Compound & Space group & System & Method & Remark & Substitutional energy [eV] \\
\hline
ZrIBr₂ & No. 63 & Se at the Br position (Se_Br), 1 of 16 replaced & r2SCAN+D3(BJ)+SOC & doubtful: it includes the strain energy of another functional's geometry & 0.24 \\